Calculated properties

## digold sulfide(110) slab (space group Pn-3m, no. 224)
DFT (r2SCAN) results
ionization energy: 5.94 eV

## Sr4Nb2O9 (space group P-3c1), (0001) surface
DFT (r2SCAN) results
ionization energy: 2.67 eV

## Rb2AgAs (space group Cmcm), (100) surface
r²SCAN+rVV10 results
ionization energy: 1.81 eV

## NaZn2GaTe4(102) slab (space group I-42m, no. 121)
r²SCAN+rVV10 results
ionization energy: 5.41 eV

## Ag2HgSnTe4(001) slab (space group I-42m, no. 121)
DFT (r2SCAN) results
ionization energy: 5.12 eV

## LaBO3 (space group Pnma), (101) surface
r²SCAN+rVV10 results
ionization energy: 5.73 eV

## MgHg3S4 (space group I-42m), (001) surface
DFT (r2SCAN) results
ionization energy: 6.04 eV

## Ca2NdTaO6(010) slab (space group Pc, no. 7)
DFT (r2SCAN) results
remark: 4f levels left out
ionization energy: 5.86 eV